First-principles data

| compound | system | functional | remark | initial-state contribution to the In 1s binding energy shift from the average over In atoms in the defect-free film [eV] | In 1s binding energy shift in the initial-state approximation, relative to the same atom without the defect [eV] |
|---|---|---|---|---|---|
| a-InGaZnO4 (low density, 5.24 g/cc) | In atom (bonded to 5 O; 2.99 Å from the defect) at interstitial H (charge -1; as H on metal; nearest metals Zn at 1.7 Å, Zn at 1.8 Å, Zn at 2.9 Å, In at 3.0 Å and Ga at 3.6 Å) | r2SCAN | not checked against measurements; a learned potential made the glass; usually not the lowest form at this charge; includes a lasting rearrangement of the glass; without the cell's charged background, about 0.2 eV higher per unit of positive charge; with the core hole its sign may differ | 0.23 | -0.07 |